DFT results

antifluorite Rb$_2$Se [Fm-3m, no. 225]
functional: DFT-HSE06
calculated minimum direct band gap: 2.96 eV
calculated band gap with SOC: 2.57 eV
density: 3.16 g/cm3
E$_{hull}$ (compound itself excluded from the hull): -182 meV per atom
measured: density 3.22 g/cm³

CaAs2O6 [P-31m]
functional: DFT-HSE06
calculated minimum direct band gap: 6.16 eV
density: 4.60 g/cm3
E$_{hull}$ (compound itself excluded from the hull): -69 meV per atom

AlMg$_2$AgS$_4$ [Pmn2$_1$, no. 31]
functional: DFT-HSE06
calculated minimum direct band gap: 3.91 eV
calculated band gap with SOC: 3.82 eV

Hg$_2$SiTe$_4$ [I-4, no. 82]
functional: DFT-HSE06
calculated minimum direct band gap: 1.26 eV

ZrCu$_3$Se$_3$ [R-3, no. 148]
functional: DFT-HSE06
calculated minimum direct band gap: 0.52 eV

Ag$_2$SrGeS$_4$ [I222, no. 23]
functional: DFT-HSE06
calculated minimum direct band gap: 1.60 eV

GaCoLa$_2$O$_6$ [Pmma, no. 51]
functional: DFT-HSE06
calculated minimum direct band gap: 3.12 eV

Tl$_2$SiSe$_3$ [P-1, no. 2]
functional: DFT-HSE06
calculated minimum direct band gap: 2.22 eV
calculated band gap with SOC: 1.97 eV
measured: Tl2SiSe3 (phase not stated): band gap 2.1 eV

Cs2PtAs2 [Cmcm]
functional: DFT-HSE06
calculated minimum direct band gap: 1.78 eV
calculated band gap with SOC: 1.52 eV

RuCs$_2$O$_4$ [Pnma, no. 62]
functional: DFT-r2SCAN
calculated minimum direct band gap: 1.39 eV

MgCdBr4 [R-3m]
functional: HSEsol
calculated minimum direct band gap: 4.47 eV
density: 4.35 g/cm3
E$_{hull}$ (compound itself excluded from the hull): 5 meV per atom

Sn$_2$Ti$_3$O$_{10}$ [P-42$_1$m, no. 113]
functional: DFT-HSE06
calculated minimum direct band gap: 3.54 eV